Calculated properties

a mean-field microkinetic model on optB88-vdW//rev-vdW-DF2 (worse than guessing on published processes) predicts that NbSi2-on-NbSi2(10-12) thermal ALD (Si-terminated starting surface, Nb(CH3O)5 pulse, then SiH4 pulse, then H2 pulse) (doses: 10 Pa for 2 s then 100 Pa for 10 s then 100 Pa for 10 s, with 5 s purges) (remark: this model missed its lab check; growth from the precursor alone may be false; the model has no sink for the precursor's carbon, so any that stays limits growth; saturation is unsure, as dense layers rebuild the surface; no growth of NbSi2, with solid SiO2 favoured; that may be false, as this functional puts deposition too far uphill) has a net GPC (Nb, 300 °C) of 0.00 atoms/nm², a net GPC (Si, 300 °C) of 0.00 atoms/nm², a net GPC (Nb, 400 °C) of 0.00 atoms/nm² and a net GPC (Si, 400 °C) of 0.00 atoms/nm².